Calculated properties

With HSE06 hybrid DFT, we obtain for hafnium-site yttrium paired with hafnium-site tantalum in monoclinic HfO2 (charge -1, spin 1/2, about C1 symmetry, nucleus: Hf with 7 O at 2.06 to 2.25 Å, 3.43 Å from the atom with the most spin) (remark: hardly checked against measurements for such a metal; the isotropic part lacks core polarization) an isotropic ¹⁷⁷Hf hyperfine coupling a of 10.8 MHz and an axial ¹⁷⁷Hf hyperfine coupling b (A∥ = a + 2b) of 0.29 MHz.